First-principles data

compound	symmetry	case	method	static frequency of the lowest optical mode at Γ at 300 K by SCPH in a learned potential [cm⁻¹]
Cs2PdC2	P-3m1, #164	temperature: 300	PET-OMAD, anharmonic (SCPH), static frequency at 300 K (on a structure that the potential relaxed and DFT didn't)	25